Simulation summary

Compound & Space group & Case & Method & Remark & A$_{iso}$(²⁹Si) [MHz] & ²⁹Si dipolar hyperfine coupling T (A∥ = a$_{iso}$ + 2T) [MHz] \\
\hline
4H-CSi & #186 & C$_{\mathrm{Si}}$–C$_{\mathrm{i}}$ center, 4H polytype, charge -1, spin 1/2, on the quasi-cubic site of Si, about Cs symmetry, nucleus: Si with 4 C at 1.83 to 1.89 Å, 2.67 Å from the atom with the most spin, mean of 2 alike & DD-PBE0 on HSE06 geometries & the isotropic part lacks core polarization & -57.2 & -4.01 \\